formula  symmetry  case  method  remark  result
gaseous Te(tBu)Cl  -  name: (tert-butyl)chlorotellurium  CCSD(T)//ωB97X-D3(BJ)  not checked against measurements  vertical ionization energy 8.10 eV; adiabatic ionization energy 8.04 eV; vertical electron affinity 0.32 eV; adiabatic electron affinity 1.46 eV; anion vertical detachment energy 2.43 eV
amorphous SiBCN with 8 at.% H (Si₂₈B₂₄N₅₄C₈H₁₀ model)  -  reaction Si-C + CH3OH → Si-OCH3 + H-C of one molecule with one Si-C bond, at one 1.9 Å bond picked as typical, with the attacked Si bonded to 2 N and 2 C, and the leaving C to 2 B and 2 Si at angles of 95°, 115° and 130° to the bond  transition-state theory on r2SCAN+rVV10  not checked against measurements; the glass is a bond-switching model; other bonds change too; this glass's gap and easiest reactions may be those of defects; the attacked bond doesn't fully break; no tunnelling or back reaction  log10 of the rate per bond in s⁻¹ (in equilibrium with the gas at 1 bar, 400 °C) -21.6; log10 of the rate per bond in s⁻¹ (in equilibrium with the gas at 1 bar, 900 °C) -11.1
the reaction MoHCp(CO)3* → MoH(CO)3* + (Cp)* on Mo(110) precovered with 1.7 (Cp) per nm²  -  1.75 nm² cell  harmonic transition-state theory on RPBE//rev-vdW-DF2  an adsorbed state may be short-lived; it may split as it lands; only an estimate, as no saddle converged; may be too fast, as any rise to the separated fragments isn't counted  log10 of the forward rate constant in s⁻¹ (200 °C) -23.5; log10 of the forward rate constant in s⁻¹ (300 °C) -17.3; log10 of the forward rate constant in s⁻¹ (400 °C) -12.9
hexagonal TiB₂  P6/mmm  point defect Ir_Ti, rich limits set by the pure elements or spontaneous vacancies, ignoring other compounds  PBEsol on r2SCAN geometries  not checked against measurements; may not be converged with the cell's size  solution energy (Ti-rich, Ir from bulk Ir) 5.12 eV; solution energy (B-rich, Ir from bulk Ir) 1.74 eV
AlI₃ adsorbed on the Rh-precovered (15.8 nm⁻²), Al/Rh-terminated (110) surface of RhAl  -  1.01 nm² cell  rev-vdW-DF2  the surface itself rearranges; a bond is so stretched that an adsorbate may be little more than its pieces; an adsorbed state may be short-lived; it may split as it lands; a ligand has nearly left the adsorbed molecule  net Bader charge on the adsorbate 1.16 e; work function change on adsorption -0.32 eV; highest harmonic wavenumber of the adsorbate 421 cm-1
formation of [Te(C₂HO₄)(OH)₃(H₂O)₂] from [TeO(OH)₂(H₂O)₂] and C₂H₂O₄ in aqueous solution  -  ligand, in any protonation state: oxalate  PBE0-D3(BJ)/SMD//B3LYP-D4 with 12 explicit outer waters  not checked against measurements, and ωB97M-V/SMD's mean absolute error on binding constants is 2.5 log units  log10 of the equilibrium constant at 25 °C 0.8
a-As₂Se₃  -  reaction Se-Se + HF → Se-F + H-Se of one molecule with one Se-Se bond, mean over 3 typical bonds  r2SCAN+rVV10  this method missed its lab check on reaction energies; a learned potential made the glass; many such bonds gave no path; at some sites the attacked bond doesn't fully break  reaction energy (from the free gas and the empty glass, negative if favourable) 1.27 eV
[Sr(C₂H₅O₇P₂)(H₂O)₇]⁻(aq)  -  dodecahedral, singlet, ligand bound by 1 phosphoryl O, protonated at alcohol O and phosphoryl O; ligand, in any protonation state: 1-hydroxyethane-1,1-diphosphonate  B3LYP-D4/C-PCM with no outer waters  -  O-H bond length of the most positive H 0.970 Å; zero-point energy 694.9 kJ/mol; coordination number of Sr 8
reaction 5 Mo((CH3)3CN)2(N(CH3)2)2(g) + Si3H8(g) → Mo5Si3(s) + 10 CH3C(CH2)CH3(g) + 20 HCN(g) + 29 H2(g)  -  -  RPBE//rev-vdW-DF2  this method missed its lab check, putting depositions too far uphill  electronic reaction energy 32.56 eV; reaction free energy with each gas at 1 bar (200 °C) -10.48 eV; reaction free energy with each gas at 1 bar (300 °C) -17.89 eV; reaction free energy with each gas at 1 bar (400 °C) -25.34 eV
SiCl₄* scission to SiCl₃* + Cl* on Si-terminated PtSi (011) (axis convention b < a < c) precovered by 10.1 Pt nm⁻²  -  1.58 nm² cell  harmonic transition-state theory on r2SCAN+rVV10//rev-vdW-DF2  the same calculation in rev-vdW-DF2 missed its lab check on clean surfaces' barriers  log10 of the forward rate constant in s⁻¹ (200 °C) 9.9; log10 of the forward rate constant in s⁻¹ (300 °C) 10.3; log10 of the forward rate constant in s⁻¹ (400 °C) 10.6; log10 of the reaction probability per collision from the gas (300 °C) 0.0
cleavage of the Si–H bond in SiH(SiH₃)F-H (Si cluster model) by aqueous HF₂⁻  -  3 further explicit waters, etchant at 1 mol/L, associative path  LC-ωPBE-D3(BJ)/SMD//B3LYP-D4  this method missed its lab check; no saddle was found, so a constrained structure stands in for it  Gibbs energy of the first transition state relative to the separated reactants (Si-F forms, 25 °C) 31.0 kJ/mol
m-HfO₂(-111) fluorinated to 18.3 F atoms/nm²  -  one impact of a neutral 25 eV Kr atom, incident along the normal, on a line that passes 1.14 Å from F 1.0 Å above the top and 1.30 Å from Hf 0.5 Å below the top, slab at 0 K, depths below the host's highest atom, negative above it  r2SCAN molecular dynamics  the total energy wasn't well conserved; one trajectory, not a mean  gain in potential energy (at 55.2 fs) 11.84 eV; gain in potential energy (at 74.2 fs) 13.80 eV; gain in potential energy (at 134.2 fs) 13.60 eV; gain in potential energy (at 181.8 fs) 11.18 eV; gain in potential energy (at 205.8 fs) 9.48 eV; gain in potential energy (at 253.8 fs) 8.30 eV
tetragonal ordered In₀.₅Al₀.₅P  P-4m2  point defect Pt_Al  DD-RSH-CAM  -  distance from the Pt atom to its nearest neighbour, P (charge +1) 2.31 Å; displacement of the Pt atom from the lattice site (charge +1) 0.25 Å; distance from the Pt atom to its nearest neighbour, P (charge 0) 2.33 Å; displacement of the Pt atom from the lattice site (charge 0) 0.21 Å; distance from the Pt atom to its nearest neighbour, P (charge -1) 2.36 Å; displacement of the Pt atom from the lattice site (charge -1) 0.01 Å
adsorbate-free Ru (0001) facet  -  surface Ru atom (bonded to 9 Ru, and to O of the adsorbate; level with the adsorbate-free surface's top heavy atom; one of 3 alike) beside intact adsorbed Ru(acac)3, coverage 0.63 per nm²  r2SCAN on r2SCAN+rVV10 geometries  partly dissociated, with a bond stretched by over 18%  Bader charge of Ru (ground state) 0.24 e; Bader charge of Ru (with the core hole, counting its charge) -0.07 e; range of the initial-state Ru 3d5/2 shifts over the like atoms (highest less lowest) 0.19 eV
amorphous multicomponent oxide with In, Ga and Zn cations in a mole ratio of 1:2:1  -  O atom (bonded to 1 In, 2 Ga and 1 Zn; to 2 Ga and 1 Zn without the defect; 2.00 Å from the defect) at an O vacancy with one H 3.3 Å away (charge -1; as H on metal; the missing O was bonded to 2 Ga and 1 Zn; the metals nearest to the vacant site are In at 1.5 Å, Ga at 1.8 Å, Zn at 2.1 Å, In at 3.2 Å and Ga at 3.3 Å)  LAK on r2SCAN geometries  such values missed their lab check; a learned potential made the glass; metals trap two of the electrons, and in HSE06 such forms are almost never as stable as charge +1  quadrupole coupling C_Q of ¹⁷O 3.30 MHz
α-cristobalite SiO₂(101) surface with 4.9 single silanol groups per nm²  -  band of the O-H stretch of OH bonded to Si (one mode per cell) at the reacting site before the step Ta-O-H* + HfCl4 → Ta-O-HfCl3* + HCl (earlier: TaCl5 binds at O-H and loses Cl as HCl, then H2O replaces the grafted group's Cl with OH, releasing HCl (four times)), 1.6 nm² cell  rev-vdW-DF2  not checked against measurements  infrared intensity (per cell, field normal to the surface) 3.4 km/mol
Br-modified Al(111) (3.6 Br nm⁻² added to the bare surface)  -  recoil ejection of AlBr from the surface, kick along the outward normal to the group AlBr as a whole with ligands that it shared with its neighbours, which has 9 Al-Al and 1 Br-Al bonds to the surface and whose Al lies 2.66 Å below the highest atom, 0.83 nm² cell at 0 K, one trajectory after a recoil of 3.212 eV  r2SCAN molecular dynamics  -  rise of the AlBr (at 260.97 fs) 3.50 Å; rise of the AlBr (at 373.94 fs) 4.01 Å
cubic CoAl  Pm-3m  free-standing 2.11 nm diameter [100] nanowire, 88 atoms per repeat, as Al44Co44  PBEsol  this method missed its lab check on elements' work functions  work function 4.48 eV
4H-SiC  -  point defect Sc_C, 4H polytype, hexagonal (h) C site, charge +3, 2 unpaired electrons, Sc relaxed off the site, like an interstitial beside a vacancy, no free-carrier scattering, 1e20 defects/cm³, averaged over directions  r2SCAN + T-matrix and Boltzmann transport  this method missed its lab check on dopants that give free carriers; the defect's scattering is probably a little low; leaves out scattering by the defect's spin or reorientation  reduction of the lattice thermal conductivity at 300 K 67 %; added thermal resistivity at 300 K 4.8 m K/kW
W(CO)₆ on defective single-layer MoS₂ (unsupported), with 1 in 16 S sites of the top S layer vacant  -  coverage 0.72 per nm², intact  r2SCAN+rVV10  not checked against measurements; at best metastable, as a reacted form is lower in r2SCAN+rVV10  adsorption energy (negative if bound) -0.47 eV
cubic BP  F-43m  Sb on B's site at the coherent twin boundary on (111), a rotation twin, charge 0  HSE06 on r2SCAN geometries (VASP)  not checked against measurements; a lower structure may be missing  segregation energy (on the site nearest the fault plane, negative if bound) 0.136 eV; segregation energy (on the lowest site near the fault, negative if bound) -0.223 eV
β-Si3N4(0001) with 6.0 NH2 and 6.0 NH per nm²  -  etch step (*N)2(*NH)SiCl + HCl(g) + H2O(g) → (*N)(*NH)SiCl2 + *NH + H2O(g) (HCl breaking the Si-N back bond (to *N), with H2O as the proton's relay), 1.50 nm² cell  r2SCAN+rVV10  -  zero-point correction to the transition-state energy (relative to the separated reactants) 0.21 eV; zero-point correction to the reaction energy (from the separated reactants to the separated products) 0.13 eV
amorphous In-Ga-Zn oxide (In:Ga:Zn = 1:3:6)  -  O atom (bonded to 1 In, 1 Ga and 2 Zn; 2.39 Å from the defect) at an O vacancy with one H 2.4 Å away (charge -1; as H on metal; the missing O was bonded to 2 In, 1 Ga and 1 Zn; the metals nearest to the vacant site are In at 1.7 Å, Ga at 1.9 Å, Zn at 2.3 Å, In at 2.6 Å and Zn at 3.4 Å)  r2SCAN  not checked against measurements; a learned potential made the glass; it may ionize in a larger cell; metals trap two of the electrons, and in HSE06 such forms are almost never as stable as charge +1; without the cell's charged background, about 0.2 eV higher per unit of positive charge; with the core hole its sign may differ  initial-state O 1s binding-energy shift (relative to its element's mean in the defect-free film) -0.23 eV; initial-state O 1s binding-energy shift (relative to the same atom without the defect) 0.33 eV
AlN  -  Ca_Al-Hᵢ complex, charge +1, spin 1/2, about C1 symmetry, nucleus: Ca with 5 N at 2.17 to 2.86 Å, part of the defect, 2.24 Å from the atom with the most spin  DD-PBE0 on HSE06 geometries  -  quadrupole coupling eQVzz/h of ⁴³Ca -3.76 MHz; net spin on the atom (in its Voronoi cell) 0.049 electrons